Calculated properties

MgIrSn (P4/nmm) was studied in r²SCAN, where its D_calc equals 8.90 g/cm3, its crystal binding energy relative to isolated atoms equals 4.32 eV/atom and its DOS at EF equals 0.486 per eV per atom.
Within r2SCAN+rVV10, the (2 1 1) face of B2 IrAl (Pm-3m) is found to have a surface energy per unit area of 2.70 J m-2.
Y2Fe2Br (P-6m2) was studied in r²SCAN, where its D_calc equals 5.61 g/cm3, its ΔE vs. competing phases equals 57 meV atom⁻¹, its crystal binding energy relative to isolated atoms equals 4.32 eV/atom and its DOS at EF equals 0.67 per eV per atom.
Within PBE, NiCu2Zn (P4/mmm) is found to have a net magnetic moment μ of 0.00 μB/atom.
Within HSE06, CaMg2Cl6 (P-31m) is found to have a theoretical energy gap of 6.76 eV.
Within r²SCAN, CaNi2Zn3 (P6/mmm) is found to have a ΔHf of -0.29 eV/atom.
SbAsO4 (P21/m) was studied in r²SCAN, where its ΔHf equals -1.36 eV/atom.
Rb3Ag3As2 (R-3m) was studied in r2SCAN+rVV10, where its ΔHf equals -0.42 eV/atom.